{"formula": "α-alumina", "case": "C–Ca complex (C(Al)–Ca(Al)), charge 0, C1 symmetry, local vibrational mode: the highest of 3, mainly a stretch of O-C", "xc": "r2SCAN meta-GGA", "fraction of the mode's kinetic energy localized on the defect's C atom": 0.71, "modal KE fraction (O neighbour, 1.25 Å from defect C)": 0.25, "modal KE fraction (O neighbour, 1.29 Å from defect C)": 0.02, "inclination to the c axis of the motion of the carbon atom in the defect [degrees]": 84}
{"formula": "antiparallel bilayer of PtS2 on GaS sliding from AbbA BaC to AbbA CbA stacking", "case": "atomic planes listed from the bottom, A/B/C for anions, layers strained to share one in-plane unit cell", "xc": "DFT-LDA", "remark": "not checked against measurements; the LDA lacks long-range dispersion", "interlayer binding energy (in AbbA CbA stacking) [meV/Å²]": 10.75}